{"compound": "a-SiO2 with 4.1 Si-CH3 groups/nm²", "system": "etch step (*O)3Si(CH3) + HF(g) → (*O)2SiF(CH3) + *OH (HF breaking the Si-O back bond), initial d(Si-O) = 1.62, 1.64, 1.67 Å and d(Si-C) = 1.85 Å at the reacting Si, 1.62 Å bond broken, cell area 1.45 nm²", "method": "HSE06-D3(BJ)//r2SCAN+rVV10 with a ωB97M-V cluster correction", "remark": "not checked against measurements; may include the release of crowding strain; one patch of a glass that a learned potential made; one site of one small amorphous model", "reaction energy (from the separated reactants to the product) [eV]": -0.11}
{"compound": "bare TiN(100)", "system": "reaction [C4H9S]* + MoO2Br2 → Br* + [C4H9S]MoO2Br* at a full inhibitor layer of butanethiol (bound by BuSH → C4H9S* + ½ H2; 5.6 per nm²), less one molecule per cell,, 1.78 nm² cell, gas at 10 Pa", "method": "transition-state theory on optB88-vdW//r2SCAN+rVV10", "remark": "not checked against measurements; a higher saddle may lie on the way; from a constrained structure, not a true saddle; in the adsorbed product the ligand only bridges to the surface; other bonds change too; the reference layer relaxed to a lower form; the top may be a constrained point on the way into the layer; with estimated vibrations", "log10 of the reverse rate constant in s⁻¹ (400 °C)": -0.7}
{"compound": "MgO", "space_group": "Fm-3m", "system": "Li on the Mg site (Li_Mg)", "method": "r2SCAN with HSE06 band edges + a polaron self-interaction correction", "remark": "this method missed its lab check on levels", "zero phonon line (electron capture at charge 0) [eV]": 5.32, "relaxation energy (electron capture at charge 0) [eV]": 1.14, "mean phonon energy (electron capture at charge 0) [meV]": 70, "lower bound on the Huang Rhys factor (electron capture at charge 0)": 16.3, "classical barrier to nonradiative capture (electron capture at charge 0) [eV]": 3.83, "emission width at 300 K (electron capture at charge 0) [eV]": 0.71}
{"compound": "Si–Si bond cleavage by HF in water at the (100)-like Si(OH)2-Si edge site of the H-terminated Si10 cage cluster", "system": "3 additional explicit H₂O, etchant at 1 mol L⁻¹, associative reaction path", "method": "r2SCAN-D4/SMD//B3LYP-D4", "remark": "this method missed its lab check; the vibrations don't confirm a saddle", "Gibbs energy barrier at 25 °C (largest rise from the reactants or any minimum reached first) [kJ/mol]": 54.6, "log10 of the Eyring rate per bond in s⁻¹ (25 °C, 1 mol/L of etchant)": 3.2}
{"compound": "monoclinic HfO2", "space_group": "P21/c", "system": "interstitial O next to interstitial O, charge +1, spin 1/2, about C1 symmetry, nucleus: O with 1 O at 1.46 Å and 3 Hf at 2.11 to 2.37 Å, part of the defect, 3.79 Å from the atom with the most spin", "method": "r2SCAN on HSE06 geometries", "remark": "in a test radical the isotropic part was over 25% off the all-electron value", "isotropic ¹⁷O hyperfine coupling a [MHz]": 0.69, "axial ¹⁷O hyperfine coupling b (A∥ = a + 2b) [MHz]": -0.16}
{"compound": "amorphous Al2O3 with 7.2 OH per nm²", "system": "reaction Mo(C6H6)2 → Mo(C6H6)* + C6H6 at a full inhibitor layer of bis(dimethylamino)dimethylsilane (bound by SiMe2(NMe2)2 + H* → SiC4H12N* + C2H7N; 1.8 per nm²), less one molecule per cell,, 1.11 nm² cell", "method": "rev-vdW-DF2//r2SCAN+rVV10", "remark": "not checked against measurements; from a constrained structure, not a true saddle; one patch of a glass that a learned potential made; the slab has a lower form; the true top may be higher", "activation barrier (from the adsorbed state) [eV]": 0.99}
{"compound": "Ti at the Σ5 (210)[001] symmetric tilt grain boundary in fcc Ir", "system": "substituting for Ir, 6.05 solute atoms per nm²", "method": "r²SCAN", "shortest Ti-Ir distance [Å]": 2.56, "Bader charge of the Ti solute [e]": 1.61, "expansion normal to the boundary, relative to the clean one [Å]": -0.02}
{"compound": "non-crystalline In–Ga–Zn oxide with [In]:[Ga]:[Zn] = 10:1:1", "system": "In atom (bonded to 5 O and 1 H; to 5 O without the defect; 2.10 Å from the defect) at an O vacancy holding two H (charge 0; as two H on metals; the missing O was bonded to 3 In and 1 Zn; nearest metals In at 2.1 Å, In at 2.2 Å, Zn at 2.3 Å, In at 3.1 Å and In at 3.2 Å)", "method": "LAK on r2SCAN geometries", "remark": "such values missed their lab check, which had only other elements; a learned potential made the glass", "quadrupole coupling C_Q of ¹¹⁵In [MHz]": 190}
{"compound": "isolated slab with 6 metal-atom layers built from bulk non-polar Pbcn ZrO2 in the (100) orientation", "system": "top and bottom surfaces each with 1 H2O added per 29 Å², Miller indices of the 5.0 × 5.6 × 5.2 Å cell", "method": "one-shot HSE06 on r2SCAN+rVV10 orbitals and geometries", "remark": "not checked against measurements", "energy of the crystal that it was cut from relative to the bulk monoclinic (P21/c) phase [meV per cation]": 108.6}
{"compound": "the reaction BF* + H* → HF* + B* on Mo(111)", "method": "r2SCAN+rVV10//rev-vdW-DF2", "remark": "not checked against measurements", "reaction energy (each species adsorbed separately) [eV]": 1.41}
{"compound": "gas-phase dissociative electron attachment e⁻ + BBr3(NCMe) → BBr3⁻ + MeCN", "system": "NCMe: acetonitrile", "method": "CCSD(T)//ωB97X-D3(BJ)", "remark": "not checked against measurements", "thermochemical threshold energy at 0 K [eV]": -0.46}
{"compound": "interstitial H at the interfaces of SiO2 with both polar surfaces of 4H-SiC", "system": "2.0 Å into the amorphous SiO2 from interface 2, the C face, (000-1), of 4H-SiC against SiO2, bonded to 1 O at charge +1, bonded to 1 C at charge -1", "method": "HSE", "remark": "one site in one model; its depth differs with its charge; this method missed its lab check", "transition level above valence band of 4H-SiC (+1/-1) [eV]": 1.39, "transition level below conduction band of 4H-SiC (+1/-1) [eV]": 1.74, "transition level above valence band of amorphous SiO2 (+1/-1) [eV]": 3.66, "transition level below conduction band of amorphous SiO2 (+1/-1) [eV]": 3.81}
{"compound": "non-crystalline In–Ga–Zn oxide with [In]:[Ga]:[Zn] = 1:1:2", "system": "O atom (bonded to 1 In and 3 Zn; 2.43 Å from the defect) at an O vacancy holding one H (charge -1; as H on metal; the missing O was bonded to 2 In and 2 Zn; nearest metals Zn at 1.6 Å, In at 1.9 Å, Zn at 2.3 Å, In at 2.8 Å and Zn at 3.5 Å)", "method": "HSE06 on r2SCAN geometries", "remark": "such values missed their lab check; a learned potential made the glass; metals trap two of the electrons, and in HSE06 such forms are almost never as stable as charge +1", "quadrupole coupling C_Q of ¹⁷O [MHz]": -1.35}
{"compound": "the gas-phase reaction CH2C(NH2)NH2 → CHCNH2 + NH3", "method": "rev-vdW-DF2//PBE0-D3(BJ)", "remark": "not checked against measurements", "reaction enthalpy at 298 K [kJ/mol]": 169.9}
{"compound": "monoclinic As2Te3", "system": "Y on the As site (Y_As), at the 4i position with 3 Te nearest neighbours, average bond length 2.67 Å, with elemental reservoirs", "method": "r2SCAN+rVV10 with HSE06 band edges", "remark": "a lower state may be missing; not checked against measurements", "formation energy with Fermi level in mid gap [eV]": -3.60, "most stable charge with Fermi level in mid gap [e]": 0.00}
{"compound": "SnP", "space_group": "I4mm", "system": "r2SCAN structure", "method": "r2SCAN + SOC + Boltzmann transport with a constant mean free path", "remark": "the same calculation in r2SCAN missed its lab check; so anisotropic that a polycrystal's value can lie far from the mean", "apparent carrier density from the size of the mean Hall coefficient at 295 K [×10²² cm⁻³]": 2.14, "Hall mobility at 295 K per nm of mean free path [cm²/(V s)]": 2.31}